DFT results

crystal  symmetry  functional  B_0 [GPa]
Sr2Si2AsP3  C2  HISS  60